Ba₆Ni₂₅S₂₇ (space group Pm-3m, #221) by DFT (r2SCAN) => ρ 5.21 g/cm^3, bulk modulus of elasticity 66.9 GPa
1T-SnSe₂ by r2SCAN+rVV10 shifted to the HSE06 gap => RI (long-wavelength limit) 3.06, high-frequency dielectric constant 9.38, refractive index n (λ = 589 nm) 3.79, long-wavelength birefringence 0.073, birefringence at 589 nm 0.469, lowest photon energy with direct absorption coefficient α_dir ≥ 1 μm⁻¹ 1.86 eV; vs expt.: refractive index = 3.26 (at 589 nm, middle principal value), electronic permittivity = 9.4 (along c, infrared reflectivity), size of the birefringence = 0.38 (CdI2 type, single crystal, at 1000 nm)
Na₄CdP₂ (space group R-3m, #166) by r2SCAN+rVV10 => C11 51.0 GPa, C12 12.7 GPa, C13 11.3 GPa, C33 69.2 GPa, C44 7.5 GPa, C14 -2.9 GPa
Rb₂BaPuO₅ (space group Immm, #71) by r2SCAN+U => Pu–O nearest-neighbor distance 2.02 Å, Rb–O nearest-neighbor distance 2.82 Å, Ba–O nearest-neighbor distance 2.99 Å
BaPd₂Bi₂ (space group P2₁/m, #11) by r2SCAN+rVV10 => λ at the reflectance dip 500 nm, R_min at the reflectivity dip 30 %
NbMnPd₁₄ (space group P4/mmm, #123) by DFT (r2SCAN) => main component V_zz of the EFG tensor at Nb -2.21 ×10²¹ V/m², EFG asymmetry parameter η at the Nb site 0.00, magnitude of the Nb quadrupole coupling constant 17.1 MHz, highest pure quadrupole resonance frequency of niobium 2.85 MHz, main component V_zz of the EFG tensor at Mn -0.16 ×10²¹ V/m², EFG asymmetry parameter η at the Mn site 0.00
HfZrTiIr (space group Imm2) by DFT (r2SCAN) => heat of formation -0.5 eV atom⁻¹
C₆H₈O₂ (space group C2/m, #12) by r2SCAN+rVV10 => CBM effective mass 1.10 m₀